{"compound": "a-InGaZnO4 cooled at a rate of 270 × 10¹² K/s", "system": "O atom (bonded to 1 In, 1 Ga and 2 Zn; 3.57 Å from the defect) at an O vacancy (charge +2; the missing O was bonded to 1 In, 1 Ga and 2 Zn; nearest metals Zn at 1.6 Å, In at 2.3 Å, Zn at 2.3 Å, Ga at 2.7 Å and In at 3.4 Å)", "method": "HSE06 on r2SCAN geometries", "remark": "such values missed their lab check; a learned potential made the glass", "quadrupole coupling C_Q of ¹⁷O [MHz]": 3.69}